Simulation summary

With r²SCAN, we obtain for Mn2Cr4SeS7 in R3m a largest atomic moment of 4.11 μB, a magnetisation of 0.53 T and a lead of parallel spins over the best other order of -6 meV per magnetic atom. In the lab, MnCr2S3.5Se0.5 (alloy, spinel, Fd-3m) shows a saturation moment per atom of 0.457 μB (1.5 K, extrapolated to zero field).
With r²SCAN+U, we obtain for Li₃Ni₄O₈ in No. 12 a density of 4.80 g/cm³ and an energy above competing phases of 16 meV/atom.
Calculations on VWC₂ in No. 194 with r²SCAN yield a formation energy of -0.36 eV per atom.
Calculations on Li₂EuBe₂Ge₂ in No. 166 with r²SCAN+rVV10 yield a density of 4.60 g/cm³, an energy above competing phases of 76 meV/atom, a cohesive energy of 3.44 eV/atom and a states at Fermi level of 0.51 per eV per atom.
With r²SCAN, we obtain for Ni3Al6Si in Fmm2 a volume of 14.1 Å³ per atom.
With r²SCAN, we obtain for Ti₅NbO₁₂ in No. 12 a volume of 10.7 Å³ per atom.
With r²SCAN, we obtain for Sc₂PdSi₂ in No. 127 a net magnetic moment of 0.00 μB per atom.
With HSE06, we obtain for Mg₂BN₂Cl in No. 15 a computed band gap of 4.75 eV.
With r²SCAN+rVV10, we obtain for Ti₅MoCu₂ in No. 99 a volume of 15.3 Å³ per atom.
With r²SCAN+rVV10, we obtain for NiTa₄Se₃ in No. 26 a volume of 19.7 Å³ per atom.
Calculations on CmCuPO in No. 129 with r²SCAN yield a bulk modulus of 93 GPa.
With HSEsol, we obtain for Rb₂PtCl₅ in No. 123 a volume of 30.0 Å³ per atom.
Calculations on NbVCl6 in P-31m with r²SCAN+U+rVV10 yield a formation energy of -1.52 eV per atom.
With r²SCAN, we obtain for Sc₃In₃Sn₄ in No. 65 a formation energy of -0.40 eV per atom.
Calculations on CsLuS₂ in No. 166 with PBE yield a computed band gap of 2.11 eV.
Calculations on LaAgSe₂ in No. 38 with HSEsol yield a density of 6.64 g/cm³.